DFT results

| Crystal | System | Method | Remark | Calculated mean energy of the minority-spin In s level in the gap (above the valence band edge) [eV] | Calculated bottom of the minority-spin In s level in the gap (above the valence band edge) [eV] | Calculated top of the minority-spin In s level in the gap (above the valence band edge) [eV] | Filling of the minority-spin In s level in the gap [%] | Share on In of the minority-spin In s level in the gap [%] |
|---|---|---|---|---|---|---|---|---|
| In-substituted ZnTe (F-43m, 3.12% In occupancy on the Zn site, 5.6×10²⁰ cm⁻³) | neutral dopants in a periodic supercell, lattice constants fixed at the undoped r2SCAN+rVV10 values, without SOC | TASK on r2SCAN geometries | not checked against measurements | 2.62 | 2.31 | 2.70 | 0.0 | 35 |